Sr4AlTaO8 (space group No. 65), (010)-oriented surface by r2SCAN => ionization potential 3.76 eV
PrPO4 (space group I41/amd), (100) surface by r2SCAN (remark: 4f levels left out) => ionization potential 7.22 eV